## monoclinic AlAsIn$_3$N$_3$ (Pm)
PET-OMat-S+D3(BJ) (machine-learned potential) results
formation energy: -0.2 eV per atom

## Ti8GaC4 (I4/m)
DFT-LDA results
density of states within about 0.4 eV of the Fermi level: 0.634 states/eV per atom

## tetragonal CdS$_4$Sn$_4$Te (I4/m)
r2SCAN meta-GGA results
formation energy: -0.4 eV per atom

## RuNiAg5Al (Pmm2)
r2SCAN meta-GGA results
calculated band gap: 0.0 eV

## orthorhombic Al$_4$NbPt$_2$Ta$_2$ (C222), P = 4 GPa
DFT (PBEsol) results
density of states within about 0.2 eV of the Fermi level: 0.828 states/eV per atom

## monoclinic GePd$_2$S$_6$ (C2/m)
r²SCAN+D3(BJ) results
mean electron effective mass: 0.75 electron masses

## trigonal AuCa$_6$Pt$_2$ (P-31m)
DFT (PBEsol) results
formation energy: -0.6 eV per atom

## tetragonal AsNi$_5$V (P4/mmm)
DFT-LDA results
volume: 11 Å³ per atom

## tetragonal CoFe$_3$Ni$_6$Pd$_2$ (P4mm), +1.5% equibiaxial strain in (110)
r2SCAN meta-GGA results
volume: 12 Å³ per atom

## trigonal AgHf$_2$N$_3$ (P-3m1), at the lattice parameters of NaHf$_2$N$_3$
BEEF-vdW results
mean electron effective mass: 0.54 electron masses

## rock-salt NpS
r2SCAN meta-GGA results
volume: 22 Å³ per atom

## trigonal HfLaO$_6$Sb (P312), -1% equibiaxial strain in (11-20)
PBEsol0 results
onset of strong absorption (10 per μm): 6.671 eV
reflectance at 589 nm: 9.048 %
refractive index at 589 nm: 1.860
extinction coefficient at 589 nm: 0.000
refractive index at 193 nm: 2.315
extinction coefficient at 193 nm: 0.050